{"compound": "hcp Sc", "space_group": "P63/mmc", "system": "(10-12) surface", "method": "r2SCAN+rVV10", "surface energy [J/m²]": 1.44}
{"compound": "TaCu2KSe4", "space_group": "Ama2, #40", "method": "r2SCAN meta-GGA", "density [g/cm³]": 5.24, "energy above competing phases [meV/atom]": -1, "cohesive energy [eV/atom]": 4.20}